Formula  Space group  Method  Redness a* less yellowness b*
rhombohedral BaLi2Sc2Te6Y2  R-3m  r²SCAN  34
rhombohedral neodymium scandium telluride (NdScTe2)  R-3m  r²SCAN  31
hexagonal MgCuSn intermetallic  P-6m2  r²SCAN  -1.0
orthorhombic La3Ir intermetallic  Pnma  r²SCAN  -5.0
rhombohedral PdCu4Cd4In intermetallic  R3m  r²SCAN  10